Computed values

LC-ωPBE-D3(BJ)/SMD//B3LYP-D4 run on the aqueous cleavage of the Ge-O bond of GeF3-OSiH3 (a cluster model of SiGe's oxide) by OH⁻, 3 further explicit waters, etchant at 1 mol/L, associative path (remark: this method missed its lab check) finished: Gibbs energy of the fourth transition state relative to the separated reactants (Ge-O breaks, 25 °C) = -88.7 kJ/mol, Gibbs energy of the product complex relative to the separated reactants (25 °C) = -107.1 kJ/mol
r2SCAN-D4/SMD//B3LYP-D4 run on oxidative attack of HO2⁻ on the Si–Si bond of the Si(SiH3)2F–SiH3 cluster model of Si in water, 3 further explicit waters, etchant at 1 mol/L, multistep oxidation (remark: this method missed its lab check) finished: Gibbs energy of the fourth transition state relative to the separated reactants (Si-O forms, Si-Si breaks, O-O breaks and H transfer, 25 °C) = -33.7 kJ/mol, Gibbs energy of the product complex relative to the separated reactants (25 °C) = -522.1 kJ/mol
r2SCAN-D4/SMD//B3LYP-D4 run on the aqueous cleavage of the Si-O bond of Si(OSiH3)2(NH2)-OSiH3 (a cluster model of silicon oxynitride) by HF, 3 further explicit waters, etchant at 1 mol/L, associative path (remark: this method missed its lab check; the vibrations don't confirm a saddle) finished: Gibbs energy of the fourth transition state relative to the separated reactants (Si-O breaks, 25 °C) = 4.1 kJ/mol
r2SCAN-D4/SMD//B3LYP-D4 run on aqueous cleavage of the Si-Si bond of SiH(OSiH3)2-SiH3 (a cluster model of silicon's native oxide) by F⁻, 3 further explicit waters, etchant at 1 mol/L, associative path (remark: this method missed its lab check) finished: Gibbs energy of the fourth transition state relative to the separated reactants (H transfer, 25 °C) = 40.3 kJ/mol, Gibbs energy of the product complex relative to the separated reactants (25 °C) = -85.8 kJ/mol
ωB97M-V/C-PCM//B3LYP-D4 run on the aqueous cleavage of the Al-O bond of Al(OH)2(H2O)-OSi(OH)3 (a cluster model of a silicate of Al) by HF2⁻, 3 further explicit waters, etchant at 1 mol/L, a path on which the metal first binds the new group (remark: this method missed its lab check; in ωB97M-V/SMD it lies below a neighboring minimum, so is no barrier from that side; includes the metal's uptake of water; the metal may hold too few waters; forms with a further bridge, which can be much lower, were left out) finished: Gibbs energy of the fourth transition state relative to the separated reactants (Al-O breaks, 25 °C) = -61.0 kJ/mol
PBE0-D3(BJ)/SMD//B3LYP-D4 run on aqueous Si–N bond cleavage in Si(NH2)3-NHSi(NH2)3 (Si3N4 cluster model) by H2O with the assistance of H3PO4, 3 further explicit waters, etchant at 1 mol/L, associative path (remark: this method missed its lab check) finished: Gibbs energy of the fourth transition state relative to the separated reactants (Si-N breaks, 25 °C) = -50.7 kJ/mol, Gibbs energy of the product complex relative to the separated reactants (25 °C) = -121.2 kJ/mol
r2SCAN-D4/SMD//B3LYP-D4 run on the aqueous cleavage of the Si-O bond of SiF3-OAs(OH)2 (a cluster model of arsenic-doped oxide) by H3PO4, 3 further explicit waters, etchant at 1 mol/L, associative path (remark: this method missed its lab check) finished: Gibbs energy of the fourth transition state relative to the separated reactants (Si-O breaks, 25 °C) = 37.7 kJ/mol, Gibbs energy of the product complex relative to the separated reactants (25 °C) = 17.2 kJ/mol
ωB97M-V/SMD//B3LYP-D4 run on aqueous SiF3-OSiH3 + F⁻ reaction (Si–O cleavage, SiO2 cluster model), 3 further explicit waters, etchant at 1 mol/L, associative path (remark: this method missed its lab check) finished: Gibbs energy of the fourth transition state relative to the separated reactants (Si-O breaks, 25 °C) = -4.2 kJ/mol, Gibbs energy of the product complex relative to the separated reactants (25 °C) = -23.9 kJ/mol
r2SCAN-D4/SMD//B3LYP-D4 run on splitting of VO(OH)2-OVO(OH)2 (V2O5 model cluster) at the V–O bond by H2O2 (its O–O bond remaining unbroken) under aqueous conditions, 3 further explicit waters, etchant at 1 mol/L, a path on which the metal first binds the new group (remark: this method missed its lab check; includes the metal's uptake of water; the metal may hold too few waters; forms with a further bridge, which can be much lower, were left out) finished: Gibbs energy of the fourth transition state relative to the separated reactants (H transfer, 25 °C) = -3.3 kJ/mol, Gibbs energy of the fourth intermediate relative to the separated reactants (with the bond whole and a new group other than water on the metal, 25 °C) = -0.1 kJ/mol, Gibbs energy of the fifth transition state relative to the separated reactants (V-O breaks, 25 °C) = 26.3 kJ/mol, Gibbs energy of the product complex relative to the separated reactants (25 °C) = 1.5 kJ/mol
ωB97M-V/SMD//B3LYP-D4 run on In–As bond scission in aqueous In(OH)2(H2O)-AsH2, a molecular model of InAs, by H2O with the aid of NH3, 3 further explicit waters, etchant at 1 mol/L, a path on which the metal first binds the new group (remark: this method missed its lab check; in ωB97M-V/SMD it lies below a neighboring minimum, so is no barrier from that side; includes the metal's uptake of water; the metal may hold too few waters) finished: Gibbs energy of the fourth transition state relative to the separated reactants (In-As breaks, 25 °C) = 41.5 kJ/mol
LC-ωPBE-D3(BJ)/SMD//B3LYP-D4 run on aqueous-phase F⁻ attack that cleaves the Si–N bond of the SiN_x model cluster SiF3-NHSiH3, 3 further explicit waters, etchant at 1 mol/L, associative path (remark: this method missed its lab check) finished: Gibbs energy of the fourth transition state relative to the separated reactants (Si-N breaks, 25 °C) = -26.1 kJ/mol, Gibbs energy of the product complex relative to the separated reactants (25 °C) = -44.1 kJ/mol
ωB97M-V/C-PCM//B3LYP-D4 run on Si–O bond-breaking step in the wet etching of SiO2 (modeled by the SiF3-OSiH3 cluster) by aqueous HO2⁻ with retention of the etchant's O–O bond, 3 further explicit waters, etchant at 1 mol/L, associative path (remark: this method missed its lab check) finished: Gibbs energy of the fourth transition state relative to the separated reactants (3 H transfers, 25 °C) = -11.1 kJ/mol, Gibbs energy of the fourth intermediate relative to the separated reactants (adduct, 25 °C) = -34.5 kJ/mol, Gibbs energy of the product complex relative to the separated reactants (25 °C) = -50.0 kJ/mol
ωB97M-V/SMD//B3LYP-D4 run on aqueous cleavage of the Sn-O bond of Sn(OH)3-OSn(OH)3 (a cluster model of SnO2) by oxalic acid, 3 further explicit waters, etchant at 1 mol/L, a path on which the metal first binds the new group (remark: this method missed its lab check; no saddle was found, so a constrained structure stands in for it; includes the metal's uptake of water; the metal may hold too few waters; forms with a further bridge, which can be much lower, were left out) finished: Gibbs energy of the fourth transition state relative to the separated reactants (Sn-O breaks, 25 °C) = -99.6 kJ/mol
PBE0-D3(BJ)/SMD//B3LYP-D4 run on the aqueous cleavage of the Si-N bond of SiF3-N(SiH3)2 (a cluster model of silicon nitride) by NH2O⁻, 3 further explicit waters, etchant at 1 mol/L, associative path (remark: this method missed its lab check) finished: Gibbs energy of the fourth transition state relative to the separated reactants (Si-O forms, 25 °C) = -31.8 kJ/mol, Gibbs energy of the fourth intermediate relative to the separated reactants (adduct, 25 °C) = -54.7 kJ/mol, Gibbs energy of the fifth transition state relative to the separated reactants (H transfer, 25 °C) = -45.6 kJ/mol, Gibbs energy of the fifth intermediate relative to the separated reactants (adduct, 25 °C) = -52.2 kJ/mol, Gibbs energy of the product complex relative to the separated reactants (25 °C) = -86.8 kJ/mol
PBE0-D3(BJ)/SMD//B3LYP-D4 run on silicon nitride wet-etch step in which aqueous HF with H3PO4 breaks the Si-N bond of the model cluster SiF3-NHSiH3, 3 further explicit waters, etchant at 1 mol/L, its parts already together, associative path (remark: this method missed its lab check; no saddle was found, so a constrained structure stands in for it) finished: Gibbs energy of the fourth transition state relative to the separated reactants (Si-N breaks, 25 °C) = -2.8 kJ/mol
ωB97M-V/C-PCM//B3LYP-D4 run on Si–O bond cleavage in SiF3-OSi(OH)3 (SiO2 cluster model) by OH⁻ and N(CH3)4⁺ in aqueous solution, 3 further explicit waters, etchant at 1 mol/L, its parts already together, associative path (remark: this method missed its lab check; the vibrations don't confirm a saddle) finished: Gibbs energy of the fourth transition state relative to the separated reactants (Si-O breaks, 25 °C) = -47.8 kJ/mol
ωB97M-V/SMD//B3LYP-D4 run on aqueous cleavage of the Hf-N bond of Hf(NH2)3-NHHf(NH2)3 (a cluster model of a nitrogen-rich nitride of Hf) by HF2⁻, 3 further explicit waters, etchant at 1 mol/L, a path on which the metal first binds the new group (remark: this method missed its lab check; includes the metal's uptake of water; the metal may hold too few waters; forms with a further bridge, which can be much lower, were left out) finished: Gibbs energy of the fourth transition state relative to the separated reactants (Hf-N breaks, 25 °C) = -375.9 kJ/mol, Gibbs energy of the product complex relative to the separated reactants (25 °C) = -426.6 kJ/mol
LC-ωPBE-D3(BJ)/SMD//B3LYP-D4 run on Si–N bond scission in aqueous Si(NH2)3-N(CH3)SiH3, a molecular model of SiCN, by H2O with the aid of H3PO4, 3 further explicit waters, etchant at 1 mol/L, associative path (remark: this method missed its lab check) finished: Gibbs energy of the fourth transition state relative to the separated reactants (Si-O forms, 25 °C) = -25.1 kJ/mol, Gibbs energy of the fourth intermediate relative to the separated reactants (adduct, 25 °C) = -61.2 kJ/mol, Gibbs energy of the fifth intermediate relative to the separated reactants (adduct, 25 °C) = -112.9 kJ/mol, Gibbs energy of the sixth transition state relative to the separated reactants (Si-O breaks, 25 °C) = -34.6 kJ/mol, Gibbs energy of the sixth intermediate relative to the separated reactants (adduct, 25 °C) = -51.5 kJ/mol, Gibbs energy of the seventh intermediate relative to the separated reactants (adduct, 25 °C) = -68.2 kJ/mol
ωB97M-V/C-PCM//B3LYP-D4 run on aqueous cleavage of the Si-O bond of SiF3-OSO2OH (a cluster model of SiO2 in sulfuric acid) by F⁻, 3 further explicit waters, etchant at 1 mol/L, associative path (remark: this method missed its lab check) finished: Gibbs energy of the fourth transition state relative to the separated reactants (Si-O breaks, 25 °C) = -104.5 kJ/mol, Gibbs energy of the product complex relative to the separated reactants (25 °C) = -140.4 kJ/mol
ωB97M-V/C-PCM//B3LYP-D4 run on silicon nitride wet-etch step in which aqueous H3O⁺ breaks the Si-N bond of the model cluster Si(NH2)2F-NHSiH3 by acid hydrolysis, 3 further explicit waters, etchant at 1 mol/L, associative path (remark: this method missed its lab check) finished: Gibbs energy of the fourth transition state relative to the separated reactants (Si-O forms, 25 °C) = -44.7 kJ/mol, Gibbs energy of the fourth intermediate relative to the separated reactants (adduct, 25 °C) = -54.6 kJ/mol, Gibbs energy of the fifth transition state relative to the separated reactants (3 H transfers, 25 °C) = -23.8 kJ/mol, Gibbs energy of the fifth intermediate relative to the separated reactants (adduct, 25 °C) = -100.4 kJ/mol, Gibbs energy of the sixth transition state relative to the separated reactants (Si-N breaks, 25 °C) = -74.2 kJ/mol, Gibbs energy of the product complex relative to the separated reactants (25 °C) = -102.7 kJ/mol
ωB97M-V/SMD//B3LYP-D4 run on the aqueous oxidation of the Ge-H bond of GeF3-H by HO2⁻, 3 further explicit waters, etchant at 1 mol/L, multistep oxidation (remark: this method missed its lab check) finished: Gibbs energy of the fourth transition state relative to the separated reactants (2 H transfers, 25 °C) = -12.8 kJ/mol, Gibbs energy of the fourth intermediate relative to the separated reactants (adduct, 25 °C) = -15.7 kJ/mol, Gibbs energy of the product complex relative to the separated reactants (25 °C) = -459.3 kJ/mol
LC-ωPBE-D3(BJ)/SMD//B3LYP-D4 run on oxidation of the Ge–Si bond in SiGe (modeled as a Ge(SiH3)(OH)2-SiH3 cluster) by H2O2 together with F⁻ in aqueous solution, 3 further explicit waters, etchant at 1 mol/L, its parts already together, multistep oxidation (remark: this method missed its lab check) finished: Gibbs energy of the fourth transition state relative to the separated reactants (Ge-O forms, O-O breaks and 2 H transfers, 25 °C) = 108.5 kJ/mol, Gibbs energy of the product complex relative to the separated reactants (25 °C) = -446.4 kJ/mol
ωB97M-V/C-PCM//B3LYP-D4 run on the aqueous cleavage of the Si-O bond of Si(OH)F2-OSi(OH)3 (a cluster model of SiO2) by HF2⁻ with NH4⁺, 3 further explicit waters, etchant at 1 mol/L, its parts already together, associative path (remark: this method missed its lab check) finished: Gibbs energy of the fourth transition state relative to the separated reactants (Si-O breaks, 25 °C) = 1.7 kJ/mol, Gibbs energy of the product complex relative to the separated reactants (25 °C) = -16.3 kJ/mol